Simulation summary

WC run on TiIrCoAl (F-43m, #216), external pressure of 4 GPa (remark: doubtful: the average over energy may be far from the value at the Fermi level itself, and can even change the other way) finished: near-Fermi-level density of states (DOS, window half-width ≈ 0.2 eV) = 0.382 states/eV per atom, spin polarisation near the Fermi level = 72.96 %
DFT-r2SCAN run on CaPdZn6 (P4/mmm, #123) (remark: without LO-TO splitting) finished: highest-frequency Γ mode without LO–TO splitting = 214 cm-1